DFT results

Formula, Symmetry, System, Functional, Remark, Result
BaYZn₂Ge₂, -, "(11-20)-oriented slab, about 8 Å thick (on the ordered crystal's own axes), with Hg for the outermost Zn", PBEsol, -, density of states within about 0.2 eV of the Fermi energy 0.656 states/eV per atom
(11-20)-oriented trigonal HfTa₂NbN₄ surface, No. 156, 7.5 Å film, HSE06, -, density of states within about 0.2 eV of the Fermi energy 0.393 states/eV per atom
orthorhombic AuCu₃In, No. 74, -, HSE06, -, density of states within about 0.2 eV of the Fermi energy 0.237 states/eV per atom
Hf5C4N, Immm, "(010) surface, 9.2 Å film", optPBE-vdW, -, density of states within about 0.2 eV of the Fermi energy 0.208 states/eV per atom
(100)-oriented tetragonal ZrIn₂Al surface, No. 139, 10.3 Å film, SCAN+rVV10, doubtful, density of states within about 0.2 eV of the Fermi energy 0.571 states/eV per atom
Y4Ag2InGa, R-3m, "(11-20) surface, 12.8 Å film", r2SCAN+D3(BJ)-ATM, -, density of states within about 0.2 eV of the Fermi energy 0.650 states/eV per atom
(100)-oriented tetragonal BaPdInSn₂ surface, No. 107, 9.7 Å film, PBEsol, -, density of states within about 0.2 eV of the Fermi energy 0.610 states/eV per atom
monoclinic MgLa₂Pt₂Al₃, No. 8, -, PBEsol, -, density of states within about 0.2 eV of the Fermi energy 0.658 states/eV per atom; isotropic shear modulus μ (Hill approximation) 31.58 GPa; isotropic Young's modulus in the Voigt–Reuss–Hill (VRH) scheme 83.46 GPa; Poisson's ratio ν_H in the Hill approximation 0.322; polycrystalline longitudinal elastic wave velocity v_l 3.950 km s⁻¹; S-wave velocity of the polycrystalline material 2.026 km s⁻¹
VTc, Pm-3m, "(110) surface, 8.5 Å film", v2-sregTM, -, density of states within about 0.2 eV of the Fermi energy 0.875 states/eV per atom
Ti2Pd2Ag, P4/mbm, "(100) surface, 11.1 Å film", PBEsol, -, density of states within about 0.2 eV of the Fermi energy 1.234 states/eV per atom
Rh3Pt, I4/mmm, "(100) surface, 7.6 Å film", r2SCAN, -, density of states within about 0.2 eV of the Fermi energy 1.715 states/eV per atom
(101)-oriented tetragonal SrNi₄Ga₂ surface, No. 140, 5.2 Å film, PBEsol, -, density of states within about 0.2 eV of the Fermi energy 0.830 states/eV per atom